WO(C6H6)/W(110) adsorption system by optB88-vdW//rev-vdW-DF2 (remark: the same calculation in rev-vdW-DF2 missed its lab check; an adsorbate's ring lies on the surface, and has nearly left its metal) → E_form using solid W and CH4, H2O and H2 gases as references 3.31 eV
amorphous mixed oxide of indium, gallium and zinc in the atomic proportions 2:1:2, O atom (bonded to 1 Ga and 3 Zn; 2.85 Å from the defect) at an O vacancy (charge +2; the missing O was bonded to 1 In, 1 Ga and 1 Zn; nearest metals Ga at 1.9 Å, Zn at 2.0 Å, In at 2.6 Å, Ga at 3.3 Å and Ga at 3.3 Å) by HSE06 on r2SCAN geometries (remark: such values missed their lab check; a learned potential made the glass; includes a lasting rearrangement of the glass) → ¹⁷O quadrupolar coupling constant C_Q 3.22 MHz
Ge(111) covered by 1 ML F (one per top Ge atom), etch step (*Ge)2GeF2 + Cl2(g) → (*Ge)GeClF2 + *GeCl (Cl2 breaking the Ge-Ge back bond; once the site has reacted with 1 F2), surface area of 1.25 nm² per cell by transition-state theory on rev-vdW-DF2//r2SCAN+rVV10 (remark: r2SCAN+rVV10 missed its lab check on barriers; a lower path may exist; an adsorbed atom starts beneath the surface) → log10 of the reaction rate per free site (s⁻¹) from the gas at 1 Torr and 25 °C -3.9, log10 of the reaction rate per free site (s⁻¹) from the gas at 1 Torr and 250 °C -1.2, log10 of the reaction rate per free site (s⁻¹) from the gas at 1 Torr and 600 °C 0.4, log10 k (k in s⁻¹) at 25 °C, starting from the adsorbed state 3.3, log10 k (k in s⁻¹) at 250 °C, starting from the adsorbed state 7.1
reaction Ir(MeCp)(cod)* + O* → Ir(cyclo[CCH2CH2CHCHCH2CH2CH])(MeCp)* + OH* on Ir(100), cod: 1,5-cyclooctadiene by RPBE//rev-vdW-DF2 (remark: this method puts whole depositions too far uphill; an adsorbate's ring lies on the surface, and has nearly left its metal) → energy of reaction with all species adsorbed separately -2.07 eV
adsorbed Al(CH3)2Cl on the aluminum-terminated (110) surface of Al3Ta already bearing 3.6 N(CH3)2 per square nanometer, in-plane cell area 1.4 nm² by rev-vdW-DF2 → adsorbate net charge from Bader charge analysis -0.98 e, adsorption-induced work function shift Δφ 0.22 eV, highest adsorbate normal-mode frequency (harmonic approximation) 3041 cm⁻¹
6-atom cobalt cluster on the bare (110) surface of rutile TiO2, lowest total energy among the structures sampled, no cluster-surface reaction by PBEsol (remark: the same calculation in r2SCAN+rVV10 missed its lab check; includes a change of depth between the clusters; depends on the slab's thickness) → reaction energy for dissociation into adsorbed fragments of 4 and 2 atoms 1.11 eV, reaction energy for dissociation into adsorbed fragments of 3 and 3 atoms 1.25 eV
W substituting for Cu at the coincidence interface of Al-terminated θ-CuAl2(001) with TiN(001), one solute atom per 0.72 nm², matched at 1:4 surface cells, rotated by 0°, TiN strained by 0.3% and 0.3% by PBEsol (remark: the same calculation in r2SCAN missed its lab check; an idealized interface, with no sites tried inside the TiN; may depend strongly on the coverage) → Rice-Wang change in work of separation per solute atom, solute on the TiN fracture surface (negative if embrittling) 5.35 eV
hydroxylated α-cristobalite SiO2(101) (single silanols, 4.9 OH/nm²), reaction O-SiHCl(OH)* + H2O → O-SiH(OH)2* + HCl (co-reactant's ligand exchange; following O-H* + SiHCl3 → O-SiHCl2* + HCl and then O-SiHCl2* + H2O → O-SiHCl(OH)* + HCl; the grafted Si is bonded to one O of the surface), in-plane supercell area of 1.63 nm² by HSE06-D3(BJ)//r2SCAN+rVV10 with a ωB97M-V cluster correction (remark: r2SCAN+rVV10 missed its lab check on barriers; a higher saddle may lie on the way) → Ea (from the adsorbed state) 1.01 eV, transition-state energy relative to the separated reactants 0.26 eV, E(TS) − E(adsorbed products) 0.69 eV
structurally distorted (100)-oriented cubic TaN with a bare surface, surface Ta atom (bonded to 4 N, and to P of the adsorbate; 0.7 Å below the adsorbate-free surface's top heavy atom; one of 2 alike) beside reacted PCl3 (split into P (on N and Ta) and 3 × Cl (on Ta)), areal coverage of 0.65 per square nanometer by RPBE ΔSCF on r2SCAN+rVV10 geometries (remark: its lab check passed, but had no case like this; the thin slab distorts; the surface is metastable, as it has a lower form; the slab is probably too thin, so it may be 0.4 eV off; other products may be lower) → Ta 4f7/2 binding energy shift relative to the substrate peak -0.57 eV
amorphous Ga-Zn oxide (Ga:Zn = 1:2), Zn atom (bonded to 4 O at 1.90 to 2.00 Å), defect-free, quenched sample 7 by r2SCAN (remark: such values missed their lab check; a learned potential made the glass) → ⁶⁷Zn quadrupole coupling constant (C_Q) 14.6 MHz, asymmetry parameter η of the electric field gradient tensor 0.21
H-covered AlN(0001) surface, reaction Ga(C2H5)3(g) + H* → Ga(C2H5)2* + C2H6(g) (exchange with a surface group; the molecule's C atom bonds to the surface group's H atom, and the rest of the molecule stays on the surface) at a surface Al atom, H coverage of 3/4 monolayer, surface supercell of 1.00 nm² by ωB97M-V//r2SCAN+rVV10 (remark: not checked against measurements; a higher saddle may lie on the way; a lower path may exist; other bonds change too; the saddle covers only a later part of the step; the saddle covers only part of the step) → reverse activation barrier measured from the adsorbed final state 2.57 eV
reaction H2* → 2 H* on Si-terminated CoSi2(111) precovered with 10.8 H per nm², in-plane cell area 1.12 nm² by RPBE//rev-vdW-DF2 (remark: not checked against measurements) → energy of reaction with all species adsorbed separately -0.38 eV